| Formula | Case | Method | Remark | Energy of the transition state less that on the clean surface, both relative to the gas [eV] |
|---|---|---|---|---|
| reaction RuCp2* → Ru(Cp)* + (Cp)* on Ru(10-15) precovered with 11.8 H per nm² | slab area 1.69 × 10⁻¹⁴ cm² per cell | r2SCAN+rVV10//rev-vdW-DF2 | the same calculation in rev-vdW-DF2 missed its lab check on clean surfaces' barriers; it binds differently on the clean surface | 1.34 |
| reaction MoCp(CO)2(NO)* + O* → Mo(cyclo[CCHCHCHCH])(CO)2(NO)* + OH* on Mo(110) precovered with 11.4 O per nm² | slab area 1.75 × 10⁻¹⁴ cm² per cell | optB88-vdW//rev-vdW-DF2 | the same calculation in rev-vdW-DF2 missed its lab check on clean surfaces' barriers; the layer has a lower arrangement that the search missed; the layer rearranges into a higher form than its reference, and a lower one may exist; the clean surface's cell may differ in width | 3.38 |
| Rh(111) surface step CH₃CH(CH₃)OH(a) → CH₃CH(CH₃)O(a) + H(a) (1.9 MeCp/nm² preadsorbed) | slab area 1.57 × 10⁻¹⁴ cm² per cell | RPBE//rev-vdW-DF2 | it binds differently on the clean surface; the clean surface's cell may differ in width | 0.06 |